First-principles data

## tetragonal ordered CuIn0.5Al0.5S2 (#121), uniaxially strained by -4.5% along [001], zero transverse strain
mBEEF results
E_strained − E_unstrained: 14.97 meV atom⁻¹
uniaxial tensile stress (negative in compression): -4.687 GPa

## monoclinic ordered Cd0.5Zn0.5Sn0.5Ge0.5O2 (#6), [010]–[001] shear strain: +1.5%
MS-PBEl results
E_strained − E_unstrained: 0.526 meV atom⁻¹
shear stress τ: 0.261 GPa

## trigonal ordered GaAs0.5Sb0.5 (#156), under uniaxial strain of +2.4% in the [11-20] direction
DFT-r2SCAN results
E_strained − E_unstrained: 4.062 meV atom⁻¹
uniaxial tensile stress (negative in compression): 2.152 GPa

## orthorhombic LaGaO3 (Pnma), +4.5% shear strain between [001] and [010]
r2SCAN+D4 results
E_strained − E_unstrained: 7.876 meV atom⁻¹
shear stress τ: 4.766 GPa

## HgCd4STe4 (R3m), +0.8% biaxial strain in the (0001) plane
DFT-r2SCAN results
E_strained − E_unstrained: 0.991 meV atom⁻¹
mean in-plane stress σ∥ (positive = tensile): 0.589 GPa

## cadmoselite (cadmium selenide), under uniaxial strain of -1.5% in the [11-20] direction
DFT-PBEsol results
E_strained − E_unstrained: 0.906 meV atom⁻¹
uniaxial tensile stress (negative in compression): -0.642 GPa

## SiC (Cmmm), +6.75% shear strain between [010] and [100]
rev-vdW-DF2 results
E_strained − E_unstrained: 2.632 meV atom⁻¹
shear stress τ: 0.911 GPa

## monoclinic Pb2Tl2S3 (#12), +2% biaxial (001) strain at constant perpendicular cell length
BEEF-vdW results
E_strained − E_unstrained: 4.621 meV atom⁻¹
mean in-plane stress σ∥ (positive = tensile): 1.157 GPa

## trigonal GaBP2 (#156), biaxial ε∥ = +1.5%, (0001) plane
DFT-r2SCAN results
E_strained − E_unstrained: 5.705 meV atom⁻¹
mean in-plane stress σ∥ (positive = tensile): 3.752 GPa

## hexagonal BaSi2 (barium disilicide) (#191), uniaxially strained by +1% along [11-20], zero transverse strain
MACE-MPA-0 (machine-learned potential) results
E_strained − E_unstrained: 0.550 meV atom⁻¹
uniaxial tensile stress (negative in compression): 0.668 GPa

## ZnTe (zinc telluride), under uniaxial strain of +2.4% in the [110] direction
Stillinger-Weber (force field) results
E_strained − E_unstrained: 3.001 meV atom⁻¹
uniaxial tensile stress (negative in compression): 1.482 GPa

## hexagonal mercuric oxide, +4.5% biaxial (11-20) strain at constant perpendicular cell length
r2SCAN+D3(BJ) results
E_strained − E_unstrained: 16.86 meV atom⁻¹
mean in-plane stress σ∥ (positive = tensile): 3.212 GPa

## monoclinic MgCa2N2 (#12), biaxial ε∥ = +1%, (001) plane
AM05 results
E_strained − E_unstrained: 1.508 meV atom⁻¹
mean in-plane stress σ∥ (positive = tensile): 1.467 GPa

## dolomite-type MgSrC2O6, +2% biaxial (0001) strain at constant perpendicular cell length
DFT-PBEsol results
E_strained − E_unstrained: 6.877 meV atom⁻¹
mean in-plane stress σ∥ (positive = tensile): 4.597 GPa

## LuAgSSe (R-3m), +1.5% biaxial strain in the (11-20) plane
DFT-r2SCAN results
E_strained − E_unstrained: 1.877 meV atom⁻¹
mean in-plane stress σ∥ (positive = tensile): 0.882 GPa

## CdHg4Se3Te2 (Imm2), +1.6% biaxial strain in the (001) plane, other dimensions held
PET-OMat-S (machine-learned potential) results
E_strained − E_unstrained: 4.065 meV atom⁻¹
mean in-plane stress σ∥ (positive = tensile): 1.203 GPa

## rutile tin dioxide (#136), biaxial ε∥ = +0.75%, (100) plane
PET-MAD-S 1.6 (machine-learned potential) results
E_strained − E_unstrained: 1.306 meV atom⁻¹
mean in-plane stress σ∥ (positive = tensile): 2.226 GPa

## tetragonal Ga2CuAsS2 (#119), under uniaxial strain of -1% in the [100] direction
DFT-PBEsol results
E_strained − E_unstrained: 0.681 meV atom⁻¹
uniaxial tensile stress (negative in compression): -1.109 GPa

## AlBN2 (R3m), +2% biaxial strain in the (0001) plane
DFT-r2SCAN results
E_strained − E_unstrained: 11.29 meV atom⁻¹
mean in-plane stress σ∥ (positive = tensile): 11.06 GPa

## trigonal Al2BP3 (#156), under uniaxial strain of +2% in the [0001] direction
DFT-PBEsol results
E_strained − E_unstrained: 4.435 meV atom⁻¹
uniaxial tensile stress (negative in compression): 4.136 GPa

## tetragonal TiHfN2O (#107), biaxial ε∥ = +1.6%, (110) plane
DFT-r2SCAN results
E_strained − E_unstrained: 9.419 meV atom⁻¹
mean in-plane stress σ∥ (positive = tensile): 5.901 GPa

## rhombohedral Bi2Se3 (R-3m), +1.2% uniaxial strain along [11-20]
rVV10 results
E_strained − E_unstrained: 0.758 meV atom⁻¹
uniaxial tensile stress (negative in compression): 0.675 GPa

## monoclinic MoV2Te6 (#12), under uniaxial strain of -1.5% in the [010] direction
HSE06+D3(BJ) results
E_strained − E_unstrained: 2.223 meV atom⁻¹
uniaxial tensile stress (negative in compression): -2.046 GPa

## orthorhombic GaMg2Si (#38), under uniaxial strain of -2.25% in the [100] direction
SevenNet-l3i5 (machine-learned potential) results
E_strained − E_unstrained: 1.689 meV atom⁻¹
uniaxial tensile stress (negative in compression): -1.207 GPa